When the etch step *AlF + HF(g) → *AlF-F + H (on 1 N) (HF splitting its H-F bond) on AlN(10-10), with one F on each top Al and one H on each top N (0.93 nm² cell) is calculated with RPBE//r²SCAN+rVV10 (remark: not checked against measurements), the adsorption energy before reaction (negative if bound) is -0.15 eV and the reaction energy (from the separated reactants to the product) is 0.70 eV.
We ran HSE06-D3//r²SCAN+rVV10 on MgCp2 adsorbed on a free monolayer of MoS2 (coverage 0.72 per nm², intact) (remark: not checked against measurements) and found that its adsorption energy (negative if bound) is -0.67 eV.
We ran r²SCAN + T-matrix and Boltzmann transport on the Sn_Ge defect in zinc-blende Ge0.5Si0.5 (ordered model, neutral, 1e20 defects/cm³) (remark: this method missed its lab check; the real, disordered material conducts heat much less well) and found that its lattice thermal conductivity at 300 K (with only the defect's mass change) is 81.9 W/(m K) and its lattice thermal conductivity at 300 K (with only the defect's force-constant change) is 112 W/(m K).
We ran transition-state theory on r²SCAN+rVV10 on the reaction H* + H* → H2(g) (recombinative desorption) at the two atoms of one dimer (Si-H and Si-H) on otherwise clean Si(001)-2×1 with an in-plane strain of −1.5% (2.29 nm² cell) (remark: this method missed its lab check on barriers) and found that its log10 of the rate constant of crossing the barrier in s⁻¹ (400 °C) is -4.5, its log10 of the rate constant of crossing the barrier in s⁻¹ (600 °C) is -0.3, its log10 of the rate constant of crossing the barrier in s⁻¹ (800 °C) is 2.3 and its log10 of the rate constant of crossing the barrier in s⁻¹ (1000 °C) is 4.0.
When gaseous TaH2Cl (name: chlorodihydridotantalum) is calculated with PBE0-D3(BJ)//ωB97X-D3(BJ) (remark: not checked against measurements), the vertical ionization energy is 8.09 eV, the adiabatic ionization energy is 7.76 eV and the vertical electron affinity is 0.99 eV.
When gaseous Mo(PF3)3 (name: tris(trifluorophosphine)molybdenum) is calculated with r²SCAN-D4//ωB97X-D3(BJ) (remark: not checked against measurements), the vertical ionization energy is 8.72 eV, the adiabatic ionization energy is 8.11 eV, the vertical electron affinity is 1.54 eV, the adiabatic electron affinity is 1.78 eV and the anion vertical detachment energy is 2.08 eV.
When anatase TiO2:Al,F (1 Al replacing Ti, 1 F replacing O, 8-formula-unit cell) (lowest arrangement found, stress-free, space group Cm, the ideal anatase cell's axes a ≤ b) is calculated with PBEsol on r²SCAN+rVV10 geometries (remark: this method missed its lab check), the optical permittivity along a is 6.06, the optical permittivity along b is 6.26 and the optical permittivity along c is 5.59.
We ran r²SCAN+rVV10 on the reaction Si-O + NH3 → Si-NH2 + H-O of one molecule with one Si-O bond in Si27C18O45H54 model of organosilicate glass (SiCOH) with a methyl-to-silicon ratio of 2:3 (at one 1.61 Å bond picked as typical, with the attacked Si bonded to 4 O, and the leaving O to 2 Si at an angle of 145° to the bond, at the transition state) (remark: the glass is a bond-switching model) and found that its imaginary wavenumber with the rest of the glass held still is 413 cm-1, its distance from the attacked Si to the leaving O is 2.29 Å, its distance from the attacked Si to the molecule's N is 1.83 Å, its distance from the molecule's N to the transferred H is 1.15 Å and its distance from the leaving O to the transferred H is 1.33 Å.